{"compound": "Hf7TiO16", "space_group": "Fm-3m", "method": "r²SCAN0", "net moment [μB/atom]": 0.00}
{"compound": "Cu5S4", "space_group": "No. 156", "method": "r²SCAN", "net moment [μB/atom]": 0.00}
{"compound": "Li4Sn2Si3O12", "space_group": "No. 167", "method": "r²SCAN", "net moment [μB/atom]": 0.00}
{"compound": "MgMn2(PO4)2", "space_group": "No. 14", "method": "r²SCAN+U", "net moment [μB/atom]": 0.00}
{"compound": "Sr2Mg13Zn4", "space_group": "No. 12", "method": "r²SCAN+rVV10", "net moment [μB/atom]": 0.00}
{"compound": "LiNiRuSi", "space_group": "No. 216", "method": "r²SCAN", "net moment [μB/atom]": 0.00}
{"compound": "YIr4B4", "space_group": "No. 137", "method": "r²SCAN", "net moment [μB/atom]": 0.00}
{"compound": "SrTa2O4", "space_group": "Pbcm", "method": "HSE06", "net moment [μB/atom]": 0.00}